According to r2SCAN+SOC, Pd8Al2Sb (110) (C2/m, monoclinic) (11.6 Å film) has an average DOS within approximately ±0.2 eV of the Fermi level of 0.382 states/eV per atom.
According to SG4, ScZr5Ru4 (P4/mmm, tetragonal) has an average DOS within approximately ±0.2 eV of the Fermi level of 0.857 states/eV per atom.
According to GGA-PBEsol, a (110) slab of tetratantalum hafnium pentacarbide (HfTa4C5) (I4/mmm, tetragonal) (8.9 Å film) has an average DOS within approximately ±0.2 eV of the Fermi level of 0.266 states/eV per atom.
According to optPBE-vdW, LaVNiP2 (100) (I-4m2, tetragonal) (7.6 Å film) has an average DOS within approximately ±0.2 eV of the Fermi level of 0.614 states/eV per atom, a spin polarization near EF of 28.61 % and a largest single-site spin moment (m_max) of 1.915 Bohr magnetons.
According to r²SCAN, Mg3Y3Rh2Zn (10-10) (P-62m, hexagonal) (6.4 Å film) (remark: doubtful) has an average DOS within approximately ±0.2 eV of the Fermi level of 0.712 states/eV per atom.
At the LDA level, Au3Cu (I4/mmm) (remark: doubtful) shows an average DOS within approximately ±0.2 eV of the Fermi level of 0.249 states/eV per atom.
At the HSE level, NbNi4P2 (001) (P4_2/mnm, tetragonal) (7.0 Å film) shows an average DOS within approximately ±0.2 eV of the Fermi level of 0.402 states/eV per atom.
According to HSE, a (11-20) film of Ag3Al (about 9 Å thick, with Au for the outermost Ag) has an average DOS within approximately ±0.2 eV of the Fermi level of 0.237 states/eV per atom.